DFT results

tetragonal SrAl2ZrO6 (space group I-42m, no. 121) was studied in DFT (LDA), where its direction-averaged hole mass mh (harmonic mean) equals 0.981 m_0.